Calculated properties

pristine Rh(111), surface Rh atom (bonded to 9 Rh, and to Cl of the adsorbate; level with the adsorbate-free surface's top heavy atom; one of 3 alike) beside reacted SiMe3Cl (split into C2H6Si (on Rh), CH3 (on Rh) and Cl (on Rh)), surface coverage 1.01 nm⁻²
functional: r²SCAN on r²SCAN+rVV10 geometries
remark: other products may be lower
Bader charge of Rh (ground state): 0.06 e
Bader charge of Rh (with the core hole, counting its charge): -0.06 e